Calculated properties

According to MACE-MPA-0 (machine-learned potential), Ba2CoAgN2 (space group Pmmm) has a compression modulus of 55 GPa. According to DFT-PBEsol, RbBe4As3 (space group P4/mmm) has a compression modulus of 49 GPa. According to PET-MAD-S 1.6 (machine-learned potential), Be8HfTa3 (space group Fmmm) has a compression modulus of 148 GPa. According to DFT-PBEsol, ScYSe3 (space group P2_1/m) (fixed ScBiSe3 cell) has a compression modulus of 30 GPa. At the PET-OMat-S (machine-learned potential) level, LaFeIrSi2 (space group C2) shows a compression modulus of 126 GPa. According to MACE-MPA-0 (machine-learned potential), WFe2Ni (space group P4/mmm) has a compression modulus of 267 GPa. At the DFT (r2SCAN) level, rocksalt NpN (remark: doubtful) shows a compression modulus of 172 GPa. According to hybrid DFT (HSE06), Hf2V2C3N (space group R-3m) has a compression modulus of 287 GPa. According to MACE-MPA-0 (machine-learned potential), Ag2Sb2MnSe6 (space group C2/m) (fixed Ag2Sb2MnS6 cell) has a compression modulus of 70 GPa. According to MACE-MPA-0 (machine-learned potential), NiZrO3 (space group R-3) has a compression modulus of 151 GPa. At the DFT-PBEsol level, CsBe4Sb3 (space group P4/mmm) (fixed CsBe4As3 cell) shows a compression modulus of 91 GPa. According to SevenNet-l3i5 (machine-learned potential), Mn2CuIn (space group F-43m) has a compression modulus of 58 GPa. According to DFT-PBEsol, Ti3N2O (space group C2/m) has a compression modulus of 269 GPa. According to SevenNet-0 (machine-learned potential), MgSc2SiS6 (space group R-3) has a compression modulus of 59 GPa. According to SevenNet-0 (machine-learned potential), TaAu3 (space group Pmmn) has a compression modulus of 177 GPa. At the PET-MAD-S 1.6 (machine-learned potential) level, BeCdSe2 (space group I-42d) shows a compression modulus of 61 GPa. According to MACE-MPA-0 (machine-learned potential), Sr2BiPO6 (space group Cmc2_1) has a compression modulus of 51 GPa. According to rVV10, C5H5F3GaN (space group P21/c) has a compression modulus of 15 GPa. According to rev-vdW-DF2, In2SeS (space group P2_1/m) has a compression modulus of 27 GPa. At the MACE-MPA-0 (machine-learned potential) level, NiPtOCl2 (space group C2/c) (remark: doubtful: it relaxed to a cell whose proportions differ from the given one's by over 8%) shows a compression modulus of 27 GPa. According to DFT-PBEsol, KAgO2 (space group C2/m) has a compression modulus of 48 GPa. At the PET-OMat-S (machine-learned potential) level, Nb3WPt4Si4 (space group Pm) shows a compression modulus of 218 GPa. At the DFT-PBEsol level, CaY2O4 (space group Fd-3m) shows a compression modulus of 120 GPa. According to PET-OMat-S (machine-learned potential), La3RhS2 (space group I4/mmm) has a compression modulus of 73 GPa.